Simulation summary

Calculations on an In atom (neighbours O at 2.03, 2.10, 2.16, 2.20 and 2.25 Å; nearest metal In at 3.32 Å; 2.56 Å from the defect) at interstitial H (charge +1; as a hydroxyl; nearest metals In at 2.6 Å, In at 2.7 Å, In at 2.8 Å, In at 2.9 Å and In at 3.1 Å) in amorphous In2O3 with LAK on r²SCAN geometries (remark: such values missed their lab check, which had only other elements; a learned potential made the glass) yield an indium-115 quadrupolar coupling C_Q of -207 MHz and an asymmetry parameter η of the electric field gradient tensor of 0.79.
Calculations on an In atom (bonded to 6 O at 2.11 to 2.36 Å) in a-InZnO (In:Zn = 1:2) (defect-free, melt-quenched sample 1) with LAK on r²SCAN geometries (remark: such values missed their lab check, which had only other elements; a learned potential made the glass) yield an indium-115 quadrupolar coupling C_Q of 266 MHz.
With r2SCAN meta-GGA, we obtain for an In atom (bonded to 5 O and 1 H; to 6 O without the defect; 1.87 Å from the defect) at an O vacancy holding one H (charge -1; as H on metal; the missing O was bonded to 2 In and 2 Zn; nearest metals In at 1.3 Å, In at 1.7 Å, In at 2.8 Å, Zn at 3.8 Å and Ga at 3.8 Å) in amorphous In-Ga-Zn-O (In:Ga:Zn = 3:1:2) (remark: such values missed their lab check, which had only other elements; a learned potential made the glass; metals trap two of the electrons, and in HSE06 such forms are almost never as stable as charge +1) an indium-115 quadrupolar coupling C_Q of 114 MHz and an asymmetry parameter η of the electric field gradient tensor of 0.35.
With LAK on r²SCAN geometries, we obtain for an In atom (bonded to 5 O at 2.12 to 2.19 Å) in amorphous phase of InGaZnO$_4$ (270 K/ps quench) (defect-free, melt-quenched sample 1) (remark: such values missed their lab check, which had only other elements; a learned potential made the glass; the sign means little, as η is near 1) an indium-115 quadrupolar coupling C_Q of -170 MHz.
With HSE06 on r²SCAN geometries, we obtain for an In atom (neighbours O at 2.04, 2.07, 2.11, 2.19 and 2.34 Å; nearest metal Ga at 3.31 Å; 2.31 Å from the defect) at an O vacancy (charge +2; the missing O was bonded to 3 In; nearest metals In at 2.3 Å, In at 2.4 Å, In at 2.7 Å, Ga at 3.0 Å and Zn at 3.1 Å) in amorphous In-Ga-Zn-O (In:Ga:Zn = 4:2:3) (remark: such values missed their lab check, which had only other elements; a learned potential made the glass; includes a lasting rearrangement of the glass) an indium-115 quadrupolar coupling C_Q of -385 MHz and an asymmetry parameter η of the electric field gradient tensor of 0.43.
With LAK on r²SCAN geometries, we obtain for an In atom (bonded to 4 O at 2.07 to 2.11 Å) in a-InZnO (In:Zn = 1:1) (defect-free, melt-quenched sample 2) (remark: such values missed their lab check, which had only other elements; a learned potential made the glass) an indium-115 quadrupolar coupling C_Q of 230 MHz.
Calculations on an In atom (bonded to 6 O; to 7 O without the defect; 3.96 Å from the defect) at an O vacancy holding one H (charge -1; as H on metal; the missing O was bonded to 1 In and 3 Zn; nearest metals Zn at 1.6 Å, Zn at 1.8 Å, In at 2.0 Å, Zn at 2.2 Å and Zn at 3.1 Å) in amorphous In-Ga-Zn-O (In:Ga:Zn = 5:1:6) with LAK on r²SCAN geometries (remark: such values missed their lab check, which had only other elements; a learned potential made the glass; it may ionize in a larger cell; metals trap two of the electrons, and in HSE06 such forms are almost never as stable as charge +1) yield an indium-115 quadrupolar coupling C_Q of 210 MHz.
With r2SCAN meta-GGA, we obtain for an In atom (bonded to 5 O at 2.08 to 2.20 Å) in amorphous In-Ga-Zn-O (In:Ga:Zn = 2:1:1) (defect-free, melt-quenched sample 6) (remark: such values missed their lab check, which had only other elements; a learned potential made the glass) an indium-115 quadrupolar coupling C_Q of 74 MHz and an asymmetry parameter η of the electric field gradient tensor of 0.77.
Calculations on an In atom (bonded to 5 O; to 6 O without the defect; 2.40 Å from the defect) at an O vacancy (charge 0; the missing O was bonded to 2 In and 2 Ga; nearest metals Ga at 1.5 Å, Ga at 1.7 Å, In at 2.3 Å, In at 2.4 Å and Ga at 3.4 Å) in amorphous In-Ga-Zn oxide (In:Ga:Zn = 4:1:1) with HSE06 on r²SCAN geometries (remark: such values missed their lab check, which had only other elements; a learned potential made the glass; the structure isn't a minimum in HSE06) yield an indium-115 quadrupolar coupling C_Q of 263 MHz.
Calculations on an In atom (bonded to 5 O at 2.09 to 2.19 Å) in amorphous In-Ga-Zn-O (In:Ga:Zn = 5:1:3) (defect-free, melt-quenched sample 3) with r²SCAN with semicore states (remark: such values missed their lab check, which had only other elements; a learned potential made the glass; the sign means little, as η is near 1) yield an indium-115 quadrupolar coupling C_Q of 255 MHz.
Calculations on an In atom (bonded to 5 O; to 6 O without the defect; 2.56 Å from the defect) at an O vacancy (charge 0; the missing O was bonded to 4 In; nearest metals In at 1.9 Å, In at 2.0 Å, In at 2.6 Å, In at 2.6 Å and In at 3.6 Å) in amorphous In-Ga-Zn-O (In:Ga:Zn = 3:1:1) with HSE06 on r²SCAN geometries (remark: such values missed their lab check, which had only other elements; a learned potential made the glass) yield an indium-115 quadrupolar coupling C_Q of 240 MHz.
With LAK on r²SCAN geometries, we obtain for an In atom (bonded to 6 O; 2.46 Å from the defect) at interstitial H (charge +1; as a hydroxyl; nearest metals Ga at 2.4 Å, In at 2.5 Å, Ga at 2.5 Å, Zn at 2.6 Å and Ga at 2.9 Å) in amorphous In-Ga-Zn-O (In:Ga:Zn = 2:2:1) (remark: such values missed their lab check, which had only other elements; a learned potential made the glass) an indium-115 quadrupolar coupling C_Q of -193 MHz.
With HSE06 on r²SCAN geometries, we obtain for an In atom (bonded to 6 O; 3.57 Å from the defect) at an O vacancy (charge +2; the missing O was bonded to 2 In and 1 Zn; nearest metals Zn at 2.1 Å, In at 2.2 Å, In at 2.3 Å, In at 3.3 Å and Zn at 3.5 Å) in amorphous In-Ga-Zn-O (In:Ga:Zn = 2:1:3) (remark: such values missed their lab check, which had only other elements; a learned potential made the glass) an indium-115 quadrupolar coupling C_Q of 138 MHz.
Calculations on an In atom (bonded to 6 O at 2.10 to 2.29 Å) in a-InGaO (In:Ga = 2:1) (defect-free, melt-quenched sample 2) with r2SCAN meta-GGA (remark: such values missed their lab check, which had only other elements; a learned potential made the glass; the sign means little, as η is near 1) yield an indium-115 quadrupolar coupling C_Q of 132 MHz and an asymmetry parameter η of the electric field gradient tensor of 0.97.
With r2SCAN meta-GGA, we obtain for an In atom (bonded to 6 O; 3.84 Å from the defect) at interstitial H (charge -1; as H on metal; nearest metals Ga at 1.5 Å, In at 2.3 Å, In at 2.5 Å, In at 3.3 Å and Ga at 3.4 Å) in amorphous In-Ga oxide (In:Ga = 3:1) (remark: such values missed their lab check, which had only other elements; a learned potential made the glass; usually not the lowest form at this charge; includes a lasting rearrangement of the glass) an indium-115 quadrupolar coupling C_Q of -130 MHz and an asymmetry parameter η of the electric field gradient tensor of 0.45.
With HSE06 on r²SCAN geometries, we obtain for an In atom (bonded to 5 O; 3.59 Å from the defect) at an O vacancy (charge 0; the missing O was bonded to 1 In and 2 Zn; nearest metals In at 1.7 Å, Zn at 1.7 Å, Zn at 2.6 Å, In at 3.5 Å and In at 3.6 Å) in amorphous In-Zn oxide (In:Zn = 5:1) (remark: such values missed their lab check, which had only other elements; a learned potential made the glass) an indium-115 quadrupolar coupling C_Q of -116 MHz.
Calculations on an In atom (bonded to 5 O; 3.96 Å from the defect) at an O vacancy (charge +2; the missing O was bonded to 4 In; nearest metals In at 2.1 Å, In at 2.4 Å, In at 2.6 Å, In at 2.6 Å and Zn at 3.4 Å) in amorphous In-Ga-Zn oxide (In:Ga:Zn = 10:1:1) with HSE06 on r²SCAN geometries (remark: such values missed their lab check, which had only other elements; a learned potential made the glass) yield an indium-115 quadrupolar coupling C_Q of 407 MHz.
With LAK on r²SCAN geometries, we obtain for an In atom (bonded to 5 O; to 6 O without the defect; 3.62 Å from the defect) at an O vacancy holding one H (charge -1; as H on metal; the missing O was bonded to 2 In and 2 Zn; nearest metals In at 2.2 Å, In at 2.2 Å, Zn at 2.5 Å, Zn at 2.9 Å and Zn at 3.0 Å) in amorphous In-Ga-Zn oxide (In:Ga:Zn = 2:1:2) (remark: such values missed their lab check, which had only other elements; a learned potential made the glass; it may ionize in a larger cell; metals trap two of the electrons, and in HSE06 such forms are almost never as stable as charge +1; includes a lasting rearrangement of the glass; the sign means little, as η is near 1) an indium-115 quadrupolar coupling C_Q of 306 MHz.